| Formula | System | Functional | Remark | Interfacial interlayer distance at the lower Ru/HfN interface [Å] | Minimum Ru–N separation across the lower Ru/HfN interface [Å] | Minimum Ru–Hf separation across the lower Ru/HfN interface [Å] |
|---|---|---|---|---|---|---|
| the hcp Ru(0001) / 4 atomic planes of rock-salt HfN(001) / hcp Ru(0001) junction | listed from the bottom up, matched at 5:3:5 surface cells, strained by up to 2.3%, each crystal's close-packed rows turned from the last one's by 14° then 14° | r²SCAN | an idealized interface | 2.50 | 2.40 | 2.56 |